(010) 180° DW in polar Pca21-phase ZrO<sub>2</sub>, with the tetragonal pattern reversed and the polar layers shifted by half a cell, strained across the polar axis by +1.5% along a and 0% along b by r2SCAN (remark: not checked against measurements) -> wall energy 261.5 mJ/m², barrier for the whole wall to move one step (with oxygen staying in its cation tetrahedron) 506.8 mJ/m², change in polarization across the wall (with oxygen staying in its cation tetrahedron) 95.9 μC/cm²
(010) 180° DW in polar Pca21-phase Hf<sub>0.5</sub>Zr<sub>0.5</sub>O<sub>2</sub>, with the tetragonal pattern kept and the polar layers shifted by half a cell, cations ordered in planes that alternate along c, at -3% biaxial strain across the polar axis by PBEsol (remark: not checked against measurements) -> wall energy 369.5 mJ/m², barrier for the whole wall to move one step (with oxygen staying in its cation tetrahedron) 54.0 mJ/m², change in polarization across the wall (with oxygen staying in its cation tetrahedron) 127.9 μC/cm²
(010) 180° DW in polar Pca21-phase HfO<sub>2</sub>, under -3% biaxial strain in the plane perpendicular to the polar axis, tetragonal pattern retained, polar layers displaced by ½ unit cell by r2SCAN+rVV10 (remark: not checked against measurements) -> wall energy 480.9 mJ/m², barrier for the whole wall to move one step (with oxygen staying in its cation tetrahedron) 115.9 mJ/m², field that removes the barrier for the whole wall to move at 0 K (with oxygen staying in its cation tetrahedron) 5.3 MV/cm, change in polarization across the wall (with oxygen staying in its cation tetrahedron) 126.9 μC/cm², expansion across the wall 10 pm